{"compound": "monoclinic TlTiVF6", "space_group": "C2/c, no. 15", "method": "r²SCAN+U", "mean atomic volume [Å^3/atom]": 17.3}
{"compound": "tetragonal NpCuAs2", "space_group": "P4/nmm, no. 129", "method": "DFT (r2SCAN)", "Np 6d partial density of states at the Fermi level per eV per Np atom": 0.16, "Np 5f partial density of states at the Fermi level per eV per Np atom": 0.68, "Cu 3d partial density of states at the Fermi level per eV per Cu atom": 0.049, "As 4s partial density of states at the Fermi level per eV per As atom": 0.017, "As 4p partial density of states at the Fermi level per eV per As atom": 0.19}